Simulation summary

[r2SCAN on HSE06 geometries] low quartz (SiO2), complex of silicon-site arsenic and silicon-site phosphorus, charge -1, spin 1/2, about C1 symmetry, nucleus: O with 1 P at 1.45 Å, 2.76 Å from the atom with the most spin (remark: this charge is never the stable one): ¹⁷O quadrupolar coupling constant C_Q = -4.10 MHz, ∫(ρ↑ − ρ↓) dV over the atom's Voronoi cell = 0.046 electrons
[r2SCAN on HSE06 geometries] monoclinic HfO2 [P21/c], C on O's site, charge +3, spin 1/2, on the O site with 3 Hf at a mean 2.08 Å, about C1 symmetry, nucleus: O with 1 C at 1.40 Å and 3 Hf at 2.19 to 2.60 Å, 1.4 Å from the atom with the most spin: ¹⁷O quadrupolar coupling constant C_Q = -7.93 MHz, ∫(ρ↑ − ρ↓) dV over the atom's Voronoi cell = 0.094 electrons